Calculations on Cl₆Li₂Ti (R3̄) with r²SCAN+rVV10 yield a conduction-band effective mass of 6.90 m_e.